Calculated properties

ωB97M-V/C-PCM//B3LYP-D4 gives silicon–carbon bond scission by the OH⁻ ion in water for SiC or SiCO modeled as the cluster Si(CH2SiH3)(OH)2-CH2SiH3 (microsolvated by 3 extra waters, 1 mol/L etchant, associative route) (remark: this method missed its lab check) a Gibbs free energy of activation ΔG‡ at 25 °C for the greatest climb from the reactants or any previously reached minimum of 99.3 kJ/mol and a common logarithm of the transition-state theory (TST) rate per bond per second in 1 molar etchant at 25 °C of -4.6.